Computed values

1. orthorhombic CoPTe (space group Pmn2$_1$): r2SCAN meta-GGA formation energy -0.2 eV per atom
2. La2ScTaO7 (space group Imma): r2SCAN meta-GGA formation energy -3.7 eV per atom
3. triclinic CaPS$_4$ (space group P$\bar{1}$): r2SCAN+rVV10 formation energy -1.0 eV per atom
4. orthorhombic Ca$_2$ZnAsP (space group Cmc2$_1$): r2SCAN meta-GGA formation energy -1.2 eV per atom
5. LSO (Lu$_2$SiO$_5$): r2SCAN meta-GGA formation energy -3.6 eV per atom
6. trigonal Na$_2$BaMg(PO$_4$)$_2$ (space group P$\bar{3}$): r2SCAN meta-GGA formation energy -2.8 eV per atom
7. mariinskite (BeCr$_2$O$_4$): r2SCAN+U formation energy -2.6 eV per atom
8. RbLaS2 (space group R-3m): r2SCAN+rVV10 formation energy -2.2 eV per atom
9. tetragonal Mo$_3$P (space group I$\bar{4}$2m): r2SCAN meta-GGA formation energy -0.4 eV per atom
10. pyrochlore Lu2Ge2O7 (space group Fd-3m): r2SCAN meta-GGA formation energy -2.8 eV per atom
11. RbScO2 (space group R-3m): r2SCAN meta-GGA formation energy -2.9 eV per atom
12. orthorhombic YbF$_3$ (space group Pnma): r2SCAN meta-GGA formation energy -4.1 eV per atom [lab value: formation enthalpy = -376 kcal/mol (298 K)]
13. cubic ZnIr$_2$S$_4$ (space group Fd$\bar{3}$m): r2SCAN meta-GGA formation energy -0.6 eV per atom
14. monoclinic ordered Mg$_{0.5}$Hg$_{0.5}$O (space group C2/c): r2SCAN meta-GGA formation energy -1.6 eV per atom
15. tetragonal Y$_2$Pd$_4$P$_3$ (space group I$\bar{4}$m2): r2SCAN meta-GGA formation energy -1.1 eV per atom
16. tetragonal Mg$_6$CdZnO$_8$ (space group P4/mmm): r2SCAN meta-GGA formation energy -2.5 eV per atom
17. tetragonal AgIn$_3$Sb$_2$Te$_2$ (space group P$\bar{4}$m2): r2SCAN+rVV10 formation energy -0.3 eV per atom
18. tetragonal Hg$_2$Cd$_3$SeS$_4$ (space group I$\bar{4}$m2): r2SCAN+rVV10 formation energy -0.6 eV per atom
19. trigonal Cs$_3$As$_2$Cl$_9$ (space group P$\bar{3}$m1): r2SCAN+rVV10 formation energy -1.6 eV per atom
20. orthorhombic Cs$_2$AgF$_4$ (space group Cmce): r2SCAN meta-GGA formation energy -2.3 eV per atom
21. monoclinic Ca(SCN)$_2$ (space group C2/c): r2SCAN meta-GGA formation energy -0.5 eV per atom
22. CdFe$_2$O$_4$ spinel ferrite: r2SCAN+U formation energy -1.6 eV per atom [lab value: formation enthalpy = -1065 kJ/mol (298 K)]
23. rhombohedral Sm(HCO$_2$)$_3$ (space group R3m): r2SCAN meta-GGA formation energy -1.6 eV per atom
24. rhombohedral NaBa$_3$IrO$_6$ (space group R$\bar{3}$c): r2SCAN meta-GGA formation energy -2.2 eV per atom